We ran HISS on Fe4Pt4Ni (100) (I4/mmm) (4.0 Å slab) (remark: doubtful: it includes the strain energy of another functional's geometry) and found that its surface energy per unit area is 2.08 J/m².
When Ir3Zn2Ga (Cmmm) is calculated with SevenNet-0 (machine-learned potential), the heat of formation is -0.28 eV/atom.
We ran DFT-LDA on the (110) surface of Mg5In4Al (P4/mmm) (6.8 Å film) and found that its electron work function is 4.09 eV.
We ran GGA-PBEsol on Sn3Ge5Si6 (P1) and found that its DOS within ~0.4 eV of EF is 0.128 states/eV per atom.
We ran HSE06+D3 on a two-dimensional crystal of Sn5S2Se8 (C2/m) (1 monolayer) and found that its calculated lowest direct band-gap energy E_dir is 1.665 eV.
We ran HSE on a Se-on-S substitution (site 3 of 4) in Rb2AgAsS4 (P-1) (1 out of 16) and found that its unit cell dimension a is 6.847 angstrom, its b-axis length is 7.146 angstrom, its cell parameter along the c axis is 11.28 angstrom, its average distance from the dopant site to its 2 nearest neighbors is 2.506 angstrom and its relative change in mean atomic volume is 0.909 %.
We ran r²SCAN on a Rb-on-Ba substitution (4-fold site) in LiBa2ReN4 (P21/m) (1 out of 8) and found that its unit cell dimension a is 6.568 angstrom, its b-axis length is 6.015 angstrom, its cell parameter along the c axis is 7.493 angstrom, its average distance from the dopant site to its 4 nearest neighbors is 2.904 angstrom and its relative change in mean atomic volume is 0.677 %.
When InAl3P2Sb2 (11-20) (R3m) (6.3 Å slab) is calculated with vdW-DF2 (remark: doubtful: it includes the strain energy of another functional's geometry), the surface energy per unit area is 0.57 J/m².
When a Cl-on-B substitution in NiB (nickel monoboride) (C2/c) (1 out of 16) is calculated with HSE, the DOS within ~0.4 eV of EF is 0.262 states/eV per atom.
We ran optB86b-vdW on Cu2VS4 (P-42m) and found that its DOS within ~0.2 eV of EF is 0.777 states/eV per atom.
We ran PET-MAD-S 1.6 (machine-learned potential) on a neutral Pd-on-Cu antisite (site 3 of 4) in PdAu2Cu4Sn5 (P3m1) (36-atom cell, from the pure elements) and found that its E_f is -0.31 eV.
When V4N2PAs (P-6m2) is calculated with GGA-PBEsol, the lowest zone-centre optic mode frequency (negative when imaginary) is 121.7 1/cm.